{"compound": "lithium", "system": "thin (110)-oriented layer, about 10 Å thick, with lead in place of the outermost lithium", "method": "PBE", "DOS near E_F (about ±0.2 eV) [states/eV per atom]": 0.469}
{"compound": "Hf2TiSnS8", "space_group": "Pm", "system": "atomically thin sheet, 2 ML", "method": "PBE", "remark": "doubtful", "E_vac − E_VBM [eV]": 6.60}